| Crystal | Space group | Theory | Remark | ScBiO₃–AlBiO₃ mixing energy (C2/m endmembers as reference) [meV/atom] |
|---|---|---|---|---|
| ScAlBi₂O₆ | Cm, no. 8 | MACE-MPA-0 (machine-learned potential) | doubtful: the cell and its end members may not have kept one structure | 10.43 |